## single Au atom on suspended single-layer 1T-HfS₂ with one V_S in the top face
rev-vdW-DF2 on r2SCAN+rVV10 geometries results
remark: the same calculation in r2SCAN+rVV10 missed its lab check
adsorption energy at the most stable site, relative to the isolated atom (positive = bound): 4.27 eV
ΔETS for atom permeation, referenced to the gas-phase atom: -0.63 eV
most favourable site energy, adatom on the perfect sheet taken as zero: -3.08 eV
energy relative to an adatom on the pristine sheet at the transition state for passing through: 0.55 eV

## copper [Fm3̄m, No. 225], Zr_Cu + O_i defect complex, supercell of 108 sites, pair distance 1.97 Å, 4 shared host neighbours, O with 5 neighbouring Cu
RPBE on rescaled r2SCAN geometries results
remark: not checked against measurements
binding energy (positive for attraction): 1.167 eV

## one Ga atom on free-standing monolayer 1T-ZrS2 with one S vacancy in the upper face
rev-vdW-DF2 on r2SCAN+rVV10 geometries results
remark: the same calculation in r2SCAN+rVV10 missed its lab check; a site away from the opening is lower
adsorption energy at the most stable site, relative to the isolated atom (positive = bound): 2.33 eV
most favourable site energy, adatom on the perfect sheet taken as zero: 0.19 eV

## one Ag atom on free-standing monolayer 1T-TiS2 with two S vacancies, one in each face and as close as they can be
RPBE on r2SCAN+rVV10 geometries results
remark: the same calculation in r2SCAN+rVV10 missed its lab check; the empty opening is metastable
adsorption energy at the most stable site, relative to the isolated atom (positive = bound): 1.42 eV
ΔETS for atom permeation, referenced to the gas-phase atom: -0.16 eV
most favourable site energy, adatom on the perfect sheet taken as zero: -0.12 eV
energy relative to an adatom on the pristine sheet at the transition state for passing through: 1.14 eV

## one Fe atom on free-standing monolayer 1T-HfSe2 with one Se vacancy in the upper face
HSE06+rVV10 on r2SCAN+rVV10 geometries results
remark: the same calculation in r2SCAN+rVV10 missed its lab check
adsorption energy at the most stable site, relative to the isolated atom (positive = bound): 2.88 eV
ΔETS for atom permeation, referenced to the gas-phase atom: -1.67 eV
most favourable site energy, adatom on the perfect sheet taken as zero: -0.33 eV
energy relative to an adatom on the pristine sheet at the transition state for passing through: 0.89 eV

## copper dialuminide [I4/mcm, No. 140], Ti_Al–Ti_Al defect pair, θ phase, 96-atom host supercell, pair separation 3.37 Å, lattice-site separation 3.19 Å, 4 common host neighbors
DFT (r2SCAN) results
remark: not checked against measurements; may not be converged with the k-mesh
binding energy (positive for attraction): 0.039 eV

## single Au atom on freestanding pristine monolayer MoS₂ in the 1H phase
rev-vdW-DF2 on r2SCAN+rVV10 geometries results
remark: the same calculation in r2SCAN+rVV10 missed its lab check
adsorption energy at the most stable site, relative to the isolated atom (positive = bound): 0.90 eV
ΔETS for atom permeation, referenced to the gas-phase atom: 5.29 eV

## individual V atom on a free-standing 1H-MoS₂ monolayer in which O occupies one S site of the upper S plane
HSE06+rVV10 on r2SCAN+rVV10 geometries results
remark: the same calculation in r2SCAN+rVV10 missed its lab check
adsorption energy at the most stable site, relative to the isolated atom (positive = bound): 2.50 eV
ΔETS for atom permeation, referenced to the gas-phase atom: 0.17 eV
most favourable site energy, adatom on the perfect sheet taken as zero: -0.49 eV
energy relative to an adatom on the pristine sheet at the transition state for passing through: 2.18 eV

## one Mo atom on free-standing monolayer 1H-MoS2 with Nb in place of one Mo
r2SCAN+rVV10 results
remark: this method missed its lab check; a lower state that displaces an atom of the sheet isn't counted
adsorption energy at the most stable site, relative to the isolated atom (positive = bound): 2.79 eV
lowest-energy-site energy with respect to bulk molybdenum: 3.20 eV
most favourable site energy, adatom on the perfect sheet taken as zero: -1.61 eV

## one Al atom on free-standing monolayer 1H-MoTe2 with one Mo vacancy
RPBE on r2SCAN+rVV10 geometries results
remark: the same calculation in r2SCAN+rVV10 missed its lab check
adsorption energy at the most stable site, relative to the isolated atom (positive = bound): 4.62 eV
most favourable site energy, adatom on the perfect sheet taken as zero: -3.68 eV

## one Al atom on free-standing monolayer 1H-WSe2 with one Se vacancy in the upper face
rev-vdW-DF2 on r2SCAN+rVV10 geometries results
remark: the same calculation in r2SCAN+rVV10 missed its lab check
adsorption energy at the most stable site, relative to the isolated atom (positive = bound): 2.41 eV
ΔETS for atom permeation, referenced to the gas-phase atom: 0.76 eV
most favourable site energy, adatom on the perfect sheet taken as zero: -1.52 eV
energy relative to an adatom on the pristine sheet at the transition state for passing through: 1.65 eV

## aluminium [Fm3̄m, No. 225], Mn on one Al site paired with F displaced from the center of a second, vacant Al site, 4.40 Å pair in a 108-site cell, parent sites 4.88 Å apart, 1 host atom common to both first shells, F–Al coordination number 3
DFT (r2SCAN) results
remark: this method missed its lab check on indium's pairs in Cu and Ag; may include binding to the vacancy beside F; may not be converged with the k-mesh
binding energy (positive for attraction): 0.019 eV

## one Cr atom on free-standing monolayer h-BN with a single B vacancy, at 6% biaxial tension
RPBE on r2SCAN+rVV10 geometries results
remark: the same calculation in r2SCAN+rVV10 missed its lab check
adsorption energy at the most stable site, relative to the isolated atom (positive = bound): 8.83 eV
ΔETS for atom permeation, referenced to the gas-phase atom: -8.44 eV
most favourable site energy, adatom on the perfect sheet taken as zero: -8.89 eV
energy relative to an adatom on the pristine sheet at the transition state for passing through: -8.50 eV

## one Li atom on free-standing monolayer 1H-MoSe2 with a vacancy of one Mo and three of its Se neighbours (cut from the upper face)
RPBE on r2SCAN+rVV10 geometries results
remark: the same calculation in r2SCAN+rVV10 missed its lab check
adsorption energy at the most stable site, relative to the isolated atom (positive = bound): 2.39 eV
ΔETS for atom permeation, referenced to the gas-phase atom: -2.20 eV
most favourable site energy, adatom on the perfect sheet taken as zero: -1.31 eV
energy relative to an adatom on the pristine sheet at the transition state for passing through: -1.11 eV

## one Bi atom on free-standing monolayer h-BN with a four-atom hole (one B and its three neighbours)
RPBE on r2SCAN+rVV10 geometries results
remark: the same calculation in r2SCAN+rVV10 missed its lab check
adsorption energy at the most stable site, relative to the isolated atom (positive = bound): 0.53 eV
ΔETS for atom permeation, referenced to the gas-phase atom: 2.93 eV
most favourable site energy, adatom on the perfect sheet taken as zero: -0.65 eV
energy relative to an adatom on the pristine sheet at the transition state for passing through: 2.81 eV

## single Bi atom on freestanding 1H-WSe₂ monolayer with two adjacent Se column vacancies (four Se atoms missing)
HSE06+rVV10 on r2SCAN+rVV10 geometries results
remark: the same calculation in r2SCAN+rVV10 missed its lab check
adsorption energy at the most stable site, relative to the isolated atom (positive = bound): 3.34 eV
ΔETS for atom permeation, referenced to the gas-phase atom: -1.44 eV
most favourable site energy, adatom on the perfect sheet taken as zero: -3.00 eV
energy relative to an adatom on the pristine sheet at the transition state for passing through: -1.10 eV